According to GGA-PBEsol, Ag2ClI in P3m1 (+1.5% uniaxial strain along [11-20], other dimensions held) (remark: without LO-TO splitting) has an ω_max(Γ) of 182 cm⁻¹. At the r²SCAN level, CoTi8 in I4/mmm (at 12 GPa) shows a calculated energy band gap of 0.0 eV.